1. bare TiN(100) slab, reaction Mo(cht)(CO)3 → C10H7MoO3* + H* (by C-H scission, on the surface's metal atoms; Mo(cht)(CO)3 = tricarbonyl(cycloheptatriene)molybdenum) at a full inhibitor layer of butanethiol (bound by BuSH → C4H9S* + ½ H2; 5.6 per nm²), 1.78 nm² supercell: optB88-vdW//r2SCAN+rVV10 (remark: not checked against measurements; from a constrained structure, not a true saddle; its electronic state is in doubt; other bonds change too; the inhibitors move aside, over an unknown barrier; the reference layer relaxed to a lower form) E$_{TS}$ − E$_{IS}$, with the adsorbed state as initial state (IS) 7.19 eV
2. Si(111) with one H on each top Si atom, etch step (*Si)SiBr3 + Br2(g) → *SiBr + SiBr4(g) (Br2 breaking the last Si-Si back bond), 1.15 nm² surface cell: r2SCAN+rVV10 (remark: this method missed its lab check on barriers; a lower path may exist) forward activation barrier starting from the adsorbed reactant 1.43 eV, ΔE$_{TS}$ (relative to the separated reactants) 1.08 eV, reverse barrier from the adsorbed products 3.80 eV, highest overall barrier between any state and a later state, with the desorption step counted 1.43 eV